1. TiBr₄ adsorbate on the clean (111) surface of rhodium, coverage 1.01 per nm², intact: r²SCAN+rVV10 (remark: partly dissociated, with a bond stretched by over 18%) minimum Ti-Rh distance between adsorbate Ti and surface Rh 2.18 Å, minimum Br-Rh distance between adsorbate Br and surface Rh 2.54 Å, largest Δd(Br-Ti) on adsorption 0.535 Å